{"formula": "InAlP2", "sg": "I-42d", "case": "electrons", "xc": "r²SCAN+SOC", "maximum power factor divided by relaxation time at 300 K [×10¹⁰ W/(m K² s)]": 9.1, "maximum power factor divided by relaxation time at 600 K [×10¹⁰ W/(m K² s)]": 37, "maximum power factor divided by relaxation time at 900 K [×10¹⁰ W/(m K² s)]": 81}
{"formula": "Li₄As₂O₇", "sg": "P1̄, no. 2", "case": "holes", "xc": "HSE06+SOC", "remark": "The holes are so heavy that they may hop rather than move in bands, which the calculation assumes", "maximum power factor divided by relaxation time at 300 K [×10¹⁰ W/(m K² s)]": 6.9, "maximum power factor divided by relaxation time at 600 K [×10¹⁰ W/(m K² s)]": 7.7, "maximum power factor divided by relaxation time at 900 K [×10¹⁰ W/(m K² s)]": 7.3}